compound, system, functional, remark, log10 k_fwd (s⁻¹) at 200 °C, log10 k_fwd (s⁻¹) at 300 °C, log10 k_fwd (s⁻¹) at 400 °C
elementary step CH3* → CH2* + H* over Ir(211) in the presence of 8.2 preadsorbed CH3 species per nm², 1.09 nm² cell, harmonic transition-state theory on RPBE//rev-vdW-DF2, "the barrier may be too high, as the path starts above the reactants' lowest state", 7.1, 8.2, 8.9